Simulation summary

With PBEsol, we obtain for a neutral vacancy on the Bi sublattice (V_Bi) (site 3 of 3) in Sr4Sn2Bi5 (P-1, triclinic) (33-atom host supercell, chemical potentials taken from the elemental phases) a formation energy of 0.74 eV.
Calculations on a neutral vacancy on the Ag sublattice (V_Ag) in Sr3Ag2Ga7 (C2/m, monoclinic) (36-atom host supercell, chemical potentials taken from the elemental phases) with r2SCAN+D3(BJ) yield a formation energy of 0.55 eV.
With PBEsol, we obtain for a neutral vacancy on the Ge sublattice (V_Ge) in Ca2SnGeSe4 (P2/m, monoclinic) (32-atom host supercell, chemical potentials taken from the elemental phases) a formation energy of 1.17 eV.
Calculations on a neutral vacancy on the Ge sublattice (V_Ge) (site 1 of 2) in ordered Ge0.25Si0.75 (P31m, trigonal) (supercell of 72 atoms, under silicon-rich conditions) with SevenNet-0 (machine-learned potential) yield a formation energy of 2.51 eV.